DFT results

DD-RSH-CAM predicts that vanadium replacing Ge in alpha-GeTe has a distance from the V atom to its nearest neighbour, Te (charge 0) of 2.88 Å and a displacement of the V atom from the lattice site (charge 0) of 0.22 Å.